Computed values

When a (101̄0) slab of wurtzite ZnSe [#186] (3.5 Å film) is calculated with PBE, the calculated minimum direct energy gap is 2.215 eV. In experiments on bulk ZnSe (wurtzite, P63mc), the band gap is 2.8 eV.